{"compound": "Mo((CH3)3CN)2Cl2 adsorbed on Mo(110) precovered with 5.7 CH3 per nm²", "system": "1.75 nm² cell", "method": "rev-vdW-DF2", "remark": "a ligand has nearly left the adsorbed molecule", "shortest bond from adsorbate Mo to surface Mo [Å]": 2.56, "shortest bond from adsorbate N to surface Mo [Å]": 2.02, "shortest bond from adsorbate Cl to surface Mo [Å]": 2.52, "longest C-C bond length within the adsorbate [Å]": 1.54, "longest Mo-N bond length within the adsorbate [Å]": 1.94, "longest C-N bond length within the adsorbate [Å]": 1.49}